Simulation summary

Formula & Symmetry & System & Functional & Remark & Result \\
\hline
cubic perovskite MoBaO₃ & Pm3̄m & -0.5% uniaxial strain along [001] & HSE12s & without LO-TO splitting & top optical phonon 564 cm-1 \\
rhombohedral In₂PSb & R3m & at 1.5 GPa & r2SCAN+SOC & - & density of states within about 0.2 eV of the Fermi level 0.021 states/eV per atom \\
orthorhombic Li₂RbCsI₄ & Imm2 & - & DFT (PBEsol) & - & highest zone-centre vibration of the computed cell 327.7 cm⁻¹; energy of mixing from CsLiI2 and RbLiI2 in the Immm structure 1.912 meV/atom \\
AsCl2Br & P1 & - & DFT (LDA) & - & volume 27.0 Å³/atom \\
orthorhombic NbTaHf & Imma & - & MS1 & - & energy of formation 0.06 eV/atom \\
Sn2TiS3Se3 & P3m1 & at 1 GPa & r2SCAN+rVV10 & - & volume 22.7 Å³/atom \\
Pd5Al & C2/m & - & hybrid DFT (HSE06) & - & density of states within about 0.2 eV of the Fermi level 0.403 states/eV per atom \\
orthorhombic Rh₂Ta & Cmcm & on the lattice of TaPt2 & r2SCAN+SOC & - & density of states within about 0.2 eV of the Fermi level 0.894 states/eV per atom \\
trigonal Al₈Zr₃La & P3m1 & - & DFT (r2SCAN) & - & density of states within about 0.4 eV of the Fermi level 0.386 states/eV per atom \\
cubic thallium tantalum selenide & I4̄3m & on the lattice of Tl3TaS4 & DFT (PBEsol) & - & mean distance to the nearest neighbour 2.659 Å; mean distance from the Se site to its first shell of neighbours 2.390 Å \\
orthorhombic IrRu₅V₂ & Amm2 & - & DFT (r2SCAN) & - & volume 13.5 Å³/atom \\
hexagonal Al₂Sc & P6₃/mmc & - & vdW-DF-cx & - & density of states within about 0.4 eV of the Fermi level 0.604 states/eV per atom \\
Ta2Ni3Ir & R-3m & - & hybrid DFT (HSE06) & - & bulk modulus 263 GPa \\
rhombohedral perovskite AlBiO₃ & - & - & DFT (r2SCAN) & - & volume 11.1 Å³/atom \\
CaSiAs2 & I-42d & - & TM & - & energy of formation -0.60 eV/atom \\
Li2SnO3 & Cmc21 & - & rigid-ion Morse (force field) & - & lowest optical phonon at the zone centre (negative if imaginary) 46.49 cm⁻¹ \\
tetragonal MgSr₂BaO & P4/mmm & - & hybrid DFT (HSE06) & doubtful: the cell and its end members may not have kept one structure & energy of mixing from Ba3MgO and Sr3MgO in the Pm-3m structure -1.358 meV/atom \\
Ni₃Mg₂Si Laves phase & - & - & DFT (r2SCAN) & - & calculated band gap 0.00 eV \\
orthorhombic PtTe₅ & Cmmm & at 4.5 GPa & r2SCAN+rVV10 & - & density of states within about 0.2 eV of the Fermi level 0.340 states/eV per atom \\
cubic Mo₄ZrSc & F4̄3m & - & optB88-vdW & - & density of states within about 0.2 eV of the Fermi level 0.761 states/eV per atom \\
monoclinic Hg₄Na₄Te₃Se & Cm & - & DFT (PBEsol) & - & mean electron mass 0.28 m_e \\
rhombohedral In₄AlAsBi₄ & R3m & - & SOGGA & - & volume 34.3 Å³/atom \\
tetragonal VCu₂AuSe₄ & P4̄2m & - & PBEsol+U & - & volume 23.0 Å³/atom \\
monoclinic ScS₂ & C2/m & on the lattice of LuS2 & DFT (r2SCAN) & - & lowest optical phonon at the zone centre (negative if imaginary) 113.5 cm⁻¹; mean electronic relative permittivity 7.660; long-wavelength refractive index (mean over directions) 2.768 \\